When gaseous Rh(PF3)4 (name: tetrakis(trifluorophosphine)rhodium) is calculated with G0W0@ωB97X-D3(BJ)//ωB97X-D3(BJ) (remark: not checked against measurements), the binding energy of the occupied level numbered 1 from the HOMO, degenerate sets counted once is 8.0 eV, the binding energy of the occupied level numbered 2 from the HOMO, degenerate sets counted once is 9.3 eV, the binding energy of the occupied level numbered 3 from the HOMO, degenerate sets counted once is 9.6 eV, the binding energy of the occupied level numbered 4 from the HOMO, degenerate sets counted once is 9.9 eV, the binding energy of the occupied level numbered 5 from the HOMO, degenerate sets counted once is 10.4 eV and the binding energy of the occupied level numbered 6 from the HOMO, degenerate sets counted once is 11.5 eV.

We ran r²SCAN+rVV10//rev-vdW-DF2 on dissociation of adsorbed H₂ into 2 adsorbed H on Ru(0001) precovered with 1.9 N,N'-dimethylacetamidinate per nm² (1.59 nm² cell, Me-amd: N,N'-dimethylacetamidinate) (remark: the same calculation in rev-vdW-DF2 missed its lab check on clean surfaces' barriers) and found that its intrinsic activation energy of the surface step, from the adsorbed reactant is 0.18 eV, its reverse E_a relative to isolated adsorbed products is 0.65 eV and its TS energy vs. gas-phase reactant is -0.47 eV.